Calculated properties

C1 Ir1 La8 Pt2 in P2/m; r²SCAN; electric field gradient V_zz at Ir: 6.69 ×10²¹ V/m²; η of the EFG at Ir: 0.88; unsigned quadrupole coupling constant (QCC) of Ir: 132 MHz; position of the highest-frequency peak in the iridium NQR spectrum: 74.0 MHz; electric field gradient V_zz at Pt: -25.5 ×10²¹ V/m²; η of the EFG at Pt: 0.47
Pd3 Pt1 Si4 in Pm; r²SCAN; electric field gradient V_zz at Pt: 6.85 ×10²¹ V/m²; η of the EFG at Pt: 0.31
Bi4 Ir1 Pd2 in C2/m; r²SCAN; electric field gradient V_zz at Ir: 4.22 ×10²¹ V/m²; η of the EFG at Ir: 0.47; unsigned quadrupole coupling constant (QCC) of Ir: 83.3 MHz; position of the highest-frequency peak in the iridium NQR spectrum: 43.1 MHz
Ir2 Rh7 in P3̄1m; r²SCAN; electric field gradient V_zz at Ir: 1.51 ×10²¹ V/m²; η of the EFG at Ir: 0.00; unsigned quadrupole coupling constant (QCC) of Ir: 29.7 MHz; position of the highest-frequency peak in the iridium NQR spectrum: 14.9 MHz
Ag4 Au1 Zn4 in I4/mmm; r²SCAN; electric field gradient V_zz at Au: -7.66 ×10²¹ V/m²; η of the EFG at Au: 0.00; unsigned quadrupole coupling constant (QCC) of Au: 101 MHz; position of the highest-frequency peak in the gold NQR spectrum: 50.6 MHz
As4 Ca2 Ir1 Ni3 in P4̄m2; r²SCAN; electric field gradient V_zz at Ir: -12.0 ×10²¹ V/m²; η of the EFG at Ir: 0.00
Ge1 Ni1 Pt2 in I4/mcm; r²SCAN; electric field gradient V_zz at Pt: -19.8 ×10²¹ V/m²; η of the EFG at Pt: 0.24
Ag1 Au1 Mg1 in Imm2; r²SCAN; electric field gradient V_zz at Au: -9.21 ×10²¹ V/m²; η of the EFG at Au: 0.34; unsigned quadrupole coupling constant (QCC) of Au: 122 MHz; position of the highest-frequency peak in the gold NQR spectrum: 62.1 MHz
Au2ZnSb in R-3m; r²SCAN; electric field gradient V_zz at Au: 3.78 ×10²¹ V/m²; η of the EFG at Au: 0.00; unsigned quadrupole coupling constant (QCC) of Au: 50.0 MHz; position of the highest-frequency peak in the gold NQR spectrum: 25.0 MHz
Au1 Ga1 Pd3 in P1̄; r²SCAN; electric field gradient V_zz at Au: 7.22 ×10²¹ V/m²; η of the EFG at Au: 0.97; unsigned quadrupole coupling constant (QCC) of Au: 95.5 MHz; position of the highest-frequency peak in the gold NQR spectrum: 54.7 MHz
Au1 In5 Y1 in P4/mmm; r²SCAN; electric field gradient V_zz at Au: 2.99 ×10²¹ V/m²; η of the EFG at Au: 0.00; unsigned quadrupole coupling constant (QCC) of Au: 39.5 MHz; position of the highest-frequency peak in the gold NQR spectrum: 19.7 MHz
Ag1 Au6 La2 in P3̄m1; r²SCAN; electric field gradient V_zz at Au: -12.6 ×10²¹ V/m²; η of the EFG at Au: 0.01; unsigned quadrupole coupling constant (QCC) of Au: 167 MHz; position of the highest-frequency peak in the gold NQR spectrum: 83.6 MHz